Simulation summary

compound & space group & functional & remark & energy of mixing from InCl3 and TlCl3 in the C2/m structure [meV/atom] \\
\hline
TlInCl$_6$ (thallium indium chloride) & C2 & r2SCAN & doubtful: it includes the strain energy of another functional's geometry & 0.688 \\